1. W (Im-3m, no. 229), Mg randomly substituted for W, 12.0 per 100 lattice sites, atoms at rest, averaged over directions: PBEsol + Kubo-Greenwood (remark: spin-orbit coupling, which is left out, would probably raise it) residual resistivity 76.7 μΩ cm, residual resistivity per defect concentration 6.4 μΩ cm per % of sites
2. PtAl2 (Fm-3m, no. 225), randomly distributed Pt vacancies, 5.8 per 100 lattice sites, or 17% of the Pt sites, atoms at rest, averaged over directions: PBEsol + Kubo-Greenwood (remark: spin-orbit coupling, which is left out, would probably raise it) residual resistivity 26.7 μΩ cm, residual resistivity per defect concentration 4.6 μΩ cm per % of sites
3. Co (P63/mmc, no. 194), random distribution of interstitial nitrogen, 12.0 per 100 lattice sites, begun with parallel moments, atoms at rest, averaged over directions, two spin channels in parallel: r2SCAN + Kubo-Greenwood on PBEsol geometries (remark: not checked against measurements; spin mixing could raise it; functionals differ widely on it; this functional tends to overestimate metals' moments) residual resistivity 98.6 μΩ cm, residual resistivity per defect concentration 8.2 μΩ cm per % of sites
4. Al (Fm-3m, no. 225), Mo randomly substituted for Al, 2.9 per 100 lattice sites, atoms at rest, averaged over directions: LDA + Kubo-Greenwood on PBEsol geometries residual resistivity 20.4 μΩ cm, residual resistivity per defect concentration 7.1 μΩ cm per % of sites
5. FeSi2 (P4/mmm, no. 123), atomic site-swapping disorder, long-range order parameter 0.74, where 1 is ordered and 0 random, begun with parallel moments, atoms at rest, averaged over directions, two spin channels in parallel: LDA + Kubo-Greenwood on PBEsol geometries (remark: not checked against measurements; spin mixing could raise it; the true value may be far higher, owing to localization; the host has few or slow carriers, so it may be off severalfold; not fully relaxed) residual resistivity 330 μΩ cm
6. Ru2Al3 (I4/mmm, no. 139), atomic site-swapping disorder, long-range order parameter 0.90, where 1 is ordered and 0 random, begun with parallel moments, atoms at rest, averaged over directions, two spin channels in parallel: PBEsol + Kubo-Greenwood (remark: not checked against measurements; spin mixing could raise it; relaxed without spin) residual resistivity 205 μΩ cm
7. Cu (Fm-3m, no. 225), As randomly substituted for Cu, 2.9 per 100 lattice sites, atoms at rest, averaged over directions: PBEsol + Kubo-Greenwood residual resistivity 14.7 μΩ cm, residual resistivity per defect concentration 5.1 μΩ cm per % of sites
8. NiAl (Pm-3m, no. 221), Mo randomly substituted for Ni, 2.8 per 100 lattice sites, or 6% of the Ni sites, atoms at rest, averaged over directions: PBEsol + Kubo-Greenwood residual resistivity 35.4 μΩ cm, residual resistivity per defect concentration 13 μΩ cm per % of sites
9. amorphous W36Si54C10, melt-quenched, atoms at rest: LDA + Kubo-Greenwood on PBEsol geometries (remark: the same calculation in r2SCAN missed its lab check on glasses; glasses richer in Si come out far too low; a learned potential made the glass) residual resistivity 240 μΩ cm
10. CuAl2 (I4/mcm), randomly placed Zr atoms on Al sites, 2.9 per 100 lattice sites, or 4% of the Al sites, atoms at rest, averaged over directions: LDA + Kubo-Greenwood on PBEsol geometries (remark: many defects may have changed form on relaxing) residual resistivity 30.2 μΩ cm, residual resistivity per defect concentration 11 μΩ cm per % of sites
11. Ta (Im-3m, no. 229), Rh randomly substituted for Ta, 12.0 per 100 lattice sites, atoms at rest, averaged over directions: r2SCAN + Kubo-Greenwood on PBEsol geometries residual resistivity 34.7 μΩ cm, residual resistivity per defect concentration 2.9 μΩ cm per % of sites
12. amorphous W72N18O10 (a-W72N18O10), melt-quenched, atoms at rest: LDA + Kubo-Greenwood on PBEsol geometries (remark: the same calculation in r2SCAN missed its lab check on glasses; a learned potential made the glass) residual resistivity 169 μΩ cm
13. Cr3Si (Pm-3n, no. 223), atomic site-swapping disorder, long-range order parameter 0.75, where 1 is ordered and 0 random, begun with parallel moments, atoms at rest, averaged over directions, two spin channels in parallel: r2SCAN + Kubo-Greenwood on PBEsol geometries (remark: not checked against measurements; spin mixing could raise it; some moments ended antiparallel, which may not be the lowest order; this functional tends to overestimate metals' moments) residual resistivity 102 μΩ cm
14. amorphous Ti72Si18C10, melt-quenched, atoms at rest: PBEsol + Kubo-Greenwood (remark: the same calculation in r2SCAN missed its lab check on glasses; a learned potential made the glass) residual resistivity 187 μΩ cm
15. amorphous W48B12N40 (a-W48B12N40), melt-quenched, atoms at rest: LDA + Kubo-Greenwood on PBEsol geometries (remark: the same calculation in r2SCAN missed its lab check on glasses; some light atoms bonded to each other; not fully relaxed; a learned potential made the glass) residual resistivity 254 μΩ cm
16. amorphous Ni36Al54O10, melt-quenched, atoms at rest: PBEsol + Kubo-Greenwood (remark: the same calculation in r2SCAN missed its lab check on glasses; its elements have begun to separate, so it may depend on the cell's size; a learned potential made the glass) residual resistivity 160 μΩ cm
17. amorphous Ru60Mo15N25 (a-Ru60Mo15N25), melt-quenched, atoms at rest: LDA + Kubo-Greenwood on PBEsol geometries (remark: the same calculation in r2SCAN missed its lab check on glasses; a learned potential made the glass) residual resistivity 131 μΩ cm
18. ZrSi2 (Cmcm, no. 63), random distribution of interstitial nitrogen, 5.9 per 100 lattice sites, atoms at rest, averaged over directions: LDA + Kubo-Greenwood on PBEsol geometries (remark: not checked against measurements; the interstitials may not be on their most stable site) residual resistivity 116 μΩ cm, residual resistivity per defect concentration 20 μΩ cm per % of sites
19. ZrN (Fm-3m, no. 225), Cu randomly substituted for Zr, 12.0 per 100 lattice sites, or 24% of the Zr sites, atoms at rest, averaged over directions: LDA + Kubo-Greenwood on PBEsol geometries (remark: the lattice partly rebuilt itself on relaxing; not fully relaxed) residual resistivity 224 μΩ cm, residual resistivity per defect concentration 19 μΩ cm per % of sites
20. Ru (P63/mmc, no. 194), Ge randomly substituted for Ru, 12.0 per 100 lattice sites, atoms at rest, averaged over directions: LDA + Kubo-Greenwood on PBEsol geometries residual resistivity 76.6 μΩ cm, residual resistivity per defect concentration 6.4 μΩ cm per % of sites
21. CoSi2 (Fm-3m, no. 225), Ni randomly substituted for Co, 5.8 per 100 lattice sites, or 17% of the Co sites, atoms at rest, averaged over directions: PBEsol + Kubo-Greenwood (remark: the extrapolation to zero broadening is over 20% unsure) residual resistivity 3.5 μΩ cm, residual resistivity per defect concentration 0.60 μΩ cm per % of sites
22. Mo (Im-3m, no. 229), Pd randomly substituted for Mo, 12.0 per 100 lattice sites, atoms at rest, averaged over directions: PBEsol + Kubo-Greenwood residual resistivity 56.3 μΩ cm, residual resistivity per defect concentration 4.7 μΩ cm per % of sites
23. Al3Zr (I4/mmm), randomly placed interstitial C atoms, D023 structure, 5.8 per 100 lattice sites, atoms at rest, averaged over directions: LDA + Kubo-Greenwood on PBEsol geometries (remark: not checked against measurements) residual resistivity 43.1 μΩ cm, residual resistivity per defect concentration 7.5 μΩ cm per % of sites
24. Al3Sc (Pm-3m, no. 221), Cu randomly substituted for Al, 5.8 per 100 lattice sites, or 8% of the Al sites, atoms at rest, averaged over directions: r2SCAN + Kubo-Greenwood on PBEsol geometries residual resistivity 23.6 μΩ cm, residual resistivity per defect concentration 4.1 μΩ cm per % of sites